Simulation summary

Within r2SCAN with independent particles and HSE06's gap, where absorption reaches 1 per μm, SnCa7Ge12O32 (space group Cm) (gap: HSE06, wavelength: 589, thickness: 500) (remark: by direct transitions alone, 0.28 eV above the indirect gap) is found to have an absorption onset (α = 1 μm⁻¹) of 3.44 eV.

Within r2SCAN with independent particles and HSE06's gap, where absorption reaches 1 per μm, SrBON (space group R3c) (gap: HSE06, wavelength: 589, thickness: 500) (remark: 0.65 eV above the gap) is found to have an absorption onset (α = 1 μm⁻¹) of 5.38 eV.